clean (100)-oriented TiN surface, reaction Mo(NtBu)2(NMe2)2 → Mo(NtBu)2(NMe2)* + NMe2* (Mo(NtBu)2(NMe2)2 = bis(tert-butylimido)bis(dimethylamido)molybdenum) at a full inhibitor layer of 3-hexyne (bound by hexyne → C6H9* + ½ H2; 2.8 per nm²), 1.78 nm² supercell / rev-vdW-DF2//r2SCAN+rVV10 (remark: not checked against measurements; an unconfirmed saddle; its electronic state is in doubt; the inhibitors move aside, over an unknown barrier) / transition-state energy relative to the separated reactants: 1.85 eV / activation energy from the adsorbed state: 2.46 eV / inhibitor-induced shift in transition-state energy (inhibited minus uninhibited surface, each at its best site): 4.02 eV
amorphous Si3N4 with surface densities of 4.3 NH2 and 4.3 NH per nm², reaction N-H* + HfCp(NMe2)3 → N-Hf(C5H5)(NMe2)2* + HNMe2 (HfCp(NMe2)3 = (cyclopentadienyl)tris(dimethylamido)hafnium) at a full inhibitor layer of 2,2,6,6-tetramethyl-3,5-heptanedione (enol) (bound by Hthd + NH2* → C11H19O2* + NH3; 1.7 per nm²), less one molecule per cell,, 1.16 nm² supercell / rev-vdW-DF2//r2SCAN+rVV10 (remark: not checked against measurements; its edge-sharing tetrahedra may be unusually reactive; one patch of a glass that a learned potential made; the reference layer relaxed to a lower form; the slab has a lower form) / transition-state energy relative to the separated reactants: 0.28 eV / activation energy from the adsorbed state: 1.10 eV / inhibitor-induced shift in transition-state energy (inhibited minus uninhibited surface, each at its best site): 0.58 eV / reaction energy before product desorption, relative to the separated reactants: -0.04 eV / net reaction energy with reactants and products at infinite separation: -0.34 eV